Simulation summary

| Compound | Symmetry | Theory | Result |
|---|---|---|---|
| SrZnIn | Pnma | r2SCAN | 3d-projected electron count per Zn site in the occupied bands 10; Zn 3d-band center vs. E$_{F}$ (occupied states) -7.23 eV; 5s-projected electron count per In site in the occupied bands 1.6; In 5s-band center vs. E$_{F}$ (occupied states) -5.39 eV; 5p-projected electron count per In site in the occupied bands 3.3; In 5p-band center vs. E$_{F}$ (occupied states) -1.63 eV |
| monoclinic AgBiO(SeO$_{4}$) | C2/c | r2SCAN | 4p-projected electron count per Se site in the occupied bands 1.4; Se 4p-band center vs. VBM (occupied states) -8.00 eV; 2p-projected electron count per O site in the occupied bands 4.8; O 2p-band center vs. VBM (occupied states) -4.55 eV |
| CeHg2I8 | C2/m | r2SCAN+rVV10 | 5d-projected electron count per Ce site in the occupied bands 2.1; 4f-projected electron count per Ce site in the occupied bands 1.1; Ce 4f-band center vs. VBM (occupied states) -1.00 eV; 5d-projected electron count per Hg site in the occupied bands 10; Hg 5d-band center vs. VBM (occupied states) -6.38 eV; 5p-projected electron count per I site in the occupied bands 5.3 |
| tetragonal NbPd$_{5}$P | P4/mmm | r2SCAN | 4d-projected electron count per Nb site in the occupied bands 3.9; Nb 4d-band center vs. E$_{F}$ (occupied states) -3.44 eV; 4d-projected electron count per Pd site in the occupied bands 9.1; Pd 4d-band center vs. E$_{F}$ (occupied states) -4.00 eV; 3p-projected electron count per P site in the occupied bands 3.6; P 3p-band center vs. E$_{F}$ (occupied states) -5.46 eV |